DFT results

1. cubic VNbBr₆ (Fm-3m), under an applied pressure of 3 GPa: vdW-DF average DOS within approximately ±0.2 eV of the Fermi level 0.531 states/eV per atom, spin polarisation near the Fermi level -69.17 %, largest local spin magnetic moment μ_spin 2.537 Bohr magnetons